DFT results

Q: What does hybrid DFT (HSE06) give for a P<sub>N</sub>-F<sub>i</sub> pair in wurtzite GaN (overall spin moment 1 μB when the defect charge is 0, 0 μB when it is -1) (remark: one charge is never the lowest (negative U); such energies were too low in their lab check)?
A: The classical (Franck-Condon) emission energy for radiative electron capture at charge 0 is 1.03 eV, the vertical excitation energy from the defect level to the CBM, initial charge state -1 is 2.70 eV, the vertical emission energy for radiative hole capture at charge state -1 is 0.51 eV and the vertical hole photoionization energy of the defect in charge state 0 is 2.19 eV.

Task: estimate the hybrid DFT (HSE06) result for C on Si's site next to a vacancy of N in beta-Si3N4 in P63/m (on the N site with 3 Si neighbours at a mean 1.73 Å, net spin 1 μB at charge 0 and 0 μB at charge -1, in a metastable form at charge -1) (remark: such energies were too low in their lab check).
Answer: classical (Franck-Condon) emission energy for radiative electron capture at charge 0 0.55 eV, vertical excitation energy from the defect level to the CBM, initial charge state -1 3.47 eV, vertical emission energy for radiative hole capture at charge state -1 2.30 eV and vertical hole photoionization energy of the defect in charge state 0 5.22 eV

Task: estimate the HISS result for a vanadium-on-aluminum substitution in cubic AlAs (overall spin moment 2 μB when the defect charge is 0, 3 μB when it is -1) (remark: such values missed their lab check).
Answer: classical (Franck-Condon) emission energy for radiative electron capture at charge 0 0.52 eV, vertical excitation energy from the defect level to the CBM, initial charge state -1 0.98 eV, vertical emission energy for radiative hole capture at charge state -1 1.39 eV and vertical hole photoionization energy of the defect in charge state 0 1.86 eV

Q: What does hybrid DFT (HSE06) give for a Nb<sub>Hf</sub>-Si<sub>Hf</sub> pair in monoclinic HfO<sub>2</sub> (overall spin moment 0 μB when the defect charge is +1, 1 μB when it is 0) (remark: the host also self-traps holes; such energies were too low in their lab check)?
A: The vertical emission energy for radiative hole capture at charge state 0 is 3.15 eV and the vertical hole photoionization energy of the defect in charge state +1 is 4.99 eV.

Q: What does DD-r2SCAN give for the P<sub>S</sub> defect in zinc-blende SZn (overall spin moment 1 μB when the defect charge is +2, 0 μB when it is +1) (remark: one charge is never the lowest (negative U); such values missed their lab check)?
A: The classical (Franck-Condon) emission energy for radiative electron capture at charge +2 is 2.88 eV and the vertical hole photoionization energy of the defect in charge state +2 is 1.06 eV.

Q: What does DD-r2SCAN give for Sb on Si's site in Si2N2O in Cmc21 (net spin 0 μB at charge +1 and 1 μB at charge 0) (remark: such values missed their lab check)?
A: The classical (Franck-Condon) emission energy for radiative electron capture at charge +1 is 2.10 eV, the vertical excitation energy from the defect level to the CBM, initial charge state 0 is 5.92 eV, the vertical emission energy for radiative hole capture at charge state 0 is 2.12 eV and the vertical hole photoionization energy of the defect in charge state +1 is 5.95 eV.

Q: What does hybrid DFT (HSE06) give for the Sb<sub>La</sub> defect in hexagonal La<sub>2</sub>O<sub>3</sub> in P-3m1 (overall spin moment 0 μB when the defect charge is 0, 1 μB when it is -1) (remark: one charge is never the lowest (negative U); the host also self-traps holes; such energies were too low in their lab check)?
A: The vertical emission energy for radiative hole capture at charge state -1 is 2.53 eV.

Q: What does DFT (r2SCAN) give for a Bi<sub>Si</sub>-N<sub>i</sub> pair in Si-I (overall spin moment 1 μB when the defect charge is +1, 0 μB when it is 0) (remark: such energies were too low in their lab check)?
A: The classical (Franck-Condon) emission energy for radiative electron capture at charge +1 is 0.31 eV and the vertical hole photoionization energy of the defect in charge state +1 is 0.47 eV.

Q: What does DD-r2SCAN give for a Si<sub>As</sub>-V<sub>Ga</sub> pair in ZB AsGa (overall spin moment 0 μB when the defect charge is 0, 1 μB when it is -1) (remark: it has rearranged away from the named sites; the same atoms are lower as another defect; one charge is never the lowest (negative U); such values missed their lab check)?
A: The classical (Franck-Condon) emission energy for radiative electron capture at charge 0 is 0.16 eV and the vertical hole photoionization energy of the defect in charge state 0 is 1.19 eV.

Q: What does hybrid DFT (HSE06) give for the Ca<sub>Sn</sub> defect in tetragonal rutile O<sub>2</sub>Sn (overall spin moment 2 μB when the defect charge is 0, 1 μB when it is -1) (remark: such energies were too low in their lab check)?
A: The classical (Franck-Condon) emission energy for radiative electron capture at charge 0 is 0.73 eV and the vertical hole photoionization energy of the defect in charge state 0 is 2.13 eV.

Q: What does hybrid DFT (HSE06) give for Ga on Hf's site next to a vacancy of O in HfZrO4 in Pc (on the O site with 2 Hf + 1 Zr neighbours at a mean 2.11 Å, net spin 1 μB at charge -2 and 0 μB at charge -3) (remark: it has rearranged away from the named sites; the host also self-traps holes; such energies were too low in their lab check)?
A: The vertical emission energy for radiative hole capture at charge state -3 is 4.31 eV.

Q: What does HISS give for the Se<sub>O</sub> defect in baddeleyite (O<sub>2</sub>Zr) (O site with Zr coordination number 3 and average bond distance 2.09 Å, supercell moment 1 μB for charge +3, 0 μB for charge +2) (remark: it has rearranged away from the named sites; one charge is never the lowest (negative U); such values missed their lab check)?
A: The classical (Franck-Condon) emission energy for radiative electron capture at charge +3 is 3.19 eV and the vertical excitation energy from the defect level to the CBM, initial charge state +2 is 5.38 eV.

Q: What does HISS give for a Mg<sub>Si</sub>-C<sub>i</sub> pair in 4H-CSi in P6<sub>3</sub>mc (quasi-cubic (k) Si site, total magnetic moment 1 μB for q = +1 and 0 μB for q = 0, metastable configuration for q = +1) (remark: such values missed their lab check)?
A: The classical (Franck-Condon) emission energy for radiative electron capture at charge +1 is 2.73 eV, the vertical excitation energy from the defect level to the CBM, initial charge state 0 is 3.63 eV and the vertical hole photoionization energy of the defect in charge state +1 is 0.95 eV.

Task: estimate the DFT (r2SCAN) result for the O<sub>C</sub> defect in diamond (C) (overall spin moment 0 μB when the defect charge is 0, 1 μB when it is -1) (remark: the spin is unsure; may be a broken-symmetry spin state; such energies were too low in their lab check).
Answer: classical (Franck-Condon) emission energy for radiative electron capture at charge 0 0.71 eV, vertical excitation energy from the defect level to the CBM, initial charge state -1 0.91 eV, vertical emission energy for radiative hole capture at charge state -1 3.45 eV and vertical hole photoionization energy of the defect in charge state 0 3.65 eV

Task: estimate the hybrid DFT (HSE06) result for a C<sub>Al</sub>-V<sub>O</sub> pair in corundum (Al<sub>2</sub>O<sub>3</sub>) (overall spin moment 2 μB when the defect charge is -1, 1 μB when it is -2) (remark: the same atoms are lower as another defect; it has rearranged away from the named sites; such energies were too low in their lab check).
Answer: classical (Franck-Condon) emission energy for radiative electron capture at charge -1 1.71 eV, vertical excitation energy from the defect level to the CBM, initial charge state -2 5.26 eV, vertical emission energy for radiative hole capture at charge state -2 2.85 eV and vertical hole photoionization energy of the defect in charge state -1 6.41 eV

Q: What does DD-r2SCAN give for a Sn<sub>Ga</sub>-V<sub>In</sub> pair in monoclinic GaInO<sub>4</sub>Zn in P2/m (cation-ordered structure, In site coordinated by 6 O, average distance 2.19 Å, total magnetic moment 2 μB for q = 0 and 1 μB for q = -1) (remark: one charge is never the lowest (negative U); the same atoms are lower as another defect; such values missed their lab check)?
A: The classical (Franck-Condon) emission energy for radiative electron capture at charge 0 is 1.08 eV, the vertical excitation energy from the defect level to the CBM, initial charge state -1 is 3.55 eV, the vertical emission energy for radiative hole capture at charge state -1 is 0.54 eV and the vertical hole photoionization energy of the defect in charge state 0 is 3.00 eV.

Q: What does DFT (r2SCAN) give for a Zn<sub>In</sub>-H<sub>i</sub> pair in bixbyite In<sub>2</sub>O<sub>3</sub> (In sublattice position coordinated by 6 O atoms, mean separation 2.19 Å, total spin magnetization 1 μB (charge state +1), 0 μB (charge state 0), metastable state of the +1 defect) (remark: such energies were too low in their lab check)?
A: The classical (Franck-Condon) emission energy for radiative electron capture at charge +1 is 1.12 eV.

Task: estimate the DFT (r2SCAN) result for a F<sub>O</sub>-V<sub>O</sub> pair in low quartz (O<sub>2</sub>Si) (overall spin moment 0 μB when the defect charge is +1, 1 μB when it is 0) (remark: such energies were too low in their lab check).
Answer: classical (Franck-Condon) emission energy for radiative electron capture at charge +1 0.16 eV, vertical excitation energy from the defect level to the CBM, initial charge state 0 4.55 eV, vertical emission energy for radiative hole capture at charge state 0 2.06 eV and vertical hole photoionization energy of the defect in charge state +1 6.45 eV

Q: What does hybrid DFT (HSE06) give for the Mo<sub>Ga</sub> defect in monoclinic Ga<sub>2</sub>O<sub>3</sub> (Ga sublattice position coordinated by 6 O atoms, mean separation 2.00 Å, total spin magnetization 0 μB (charge state +3), 1 μB (charge state +2), metastable state of the +3 defect) (remark: such energies were too low in their lab check)?
A: The classical (Franck-Condon) emission energy for radiative electron capture at charge +3 is 1.94 eV and the vertical excitation energy from the defect level to the CBM, initial charge state +2 is 4.13 eV.

Q: What does HISS give for Mn on Y's site in bixbyite Y2O3 (on the Y site with 6 O neighbours at a mean 2.28 Å, net spin 4 μB at charge +2 and 3 μB at charge +1) (remark: the same atoms are lower as another defect; such values missed their lab check)?
A: The classical (Franck-Condon) emission energy for radiative electron capture at charge +2 is 4.43 eV.

Task: estimate the HISS result for the N<sub>O</sub> defect in hexagonal GeO<sub>2</sub> (μ<sub>tot</sub>(q = +2) = 1 μB, μ<sub>tot</sub>(q = +1) = 2 μB, q = +1 in a metastable atomic configuration) (remark: it has rearranged away from the named sites; the same atoms are lower as another defect; a lower electronic state was found; such values missed their lab check).
Answer: classical (Franck-Condon) emission energy for radiative electron capture at charge +2 1.25 eV, vertical excitation energy from the defect level to the CBM, initial charge state +1 5.64 eV, vertical emission energy for radiative hole capture at charge state +1 1.27 eV and vertical hole photoionization energy of the defect in charge state +2 5.67 eV

Task: estimate the DFT (r2SCAN) result for Pt on Mg's site in MgO in Fm-3m (net spin 0 μB at charge +2 and 1 μB at charge +1) (remark: such energies were too low in their lab check).
Answer: classical (Franck-Condon) emission energy for radiative electron capture at charge +2 2.05 eV, vertical excitation energy from the defect level to the CBM, initial charge state +1 5.30 eV, vertical emission energy for radiative hole capture at charge state +1 0.39 eV and vertical hole photoionization energy of the defect in charge state +2 3.65 eV

Task: estimate the hybrid DFT (HSE06) result for a V<sub>Ge</sub>-V<sub>Ge</sub> pair in zinc-blende Si<sub>0.5</sub>Ge<sub>0.5</sub> (alloy with ordered site occupancy, spin-only moment 1 μ_B at charge state -1, 0 μ_B at charge state -2) (remark: the same atoms are lower as another defect; such energies were too low in their lab check).
Answer: classical (Franck-Condon) emission energy for radiative electron capture at charge -1 0.22 eV, vertical excitation energy from the defect level to the CBM, initial charge state -2 0.59 eV, vertical emission energy for radiative hole capture at charge state -2 0.50 eV and vertical hole photoionization energy of the defect in charge state -1 0.88 eV

Q: What does hybrid DFT (HSE06) give for the Pd<sub>Ge</sub> defect in alpha-Ge (overall spin moment 0 μB when the defect charge is 0, 1 μB when it is -1) (remark: the spin is unsure; such energies were too low in their lab check)?
A: The classical (Franck-Condon) emission energy for radiative electron capture at charge 0 is 0.23 eV, the vertical excitation energy from the defect level to the CBM, initial charge state -1 is 0.49 eV, the vertical emission energy for radiative hole capture at charge state -1 is 0.30 eV and the vertical hole photoionization energy of the defect in charge state 0 is 0.56 eV.

Task: estimate the hybrid DFT (HSE06) result for a Mg<sub>Al</sub>-V<sub>Al</sub> pair in wurtzite AlN (overall spin moment 2 μB when the defect charge is -2, 1 μB when it is -3) (remark: the pair isn't bound at some charges; such energies were too low in their lab check).
Answer: classical (Franck-Condon) emission energy for radiative electron capture at charge -2 1.92 eV, vertical excitation energy from the defect level to the CBM, initial charge state -3 3.39 eV, vertical emission energy for radiative hole capture at charge state -3 2.20 eV and vertical hole photoionization energy of the defect in charge state -2 3.67 eV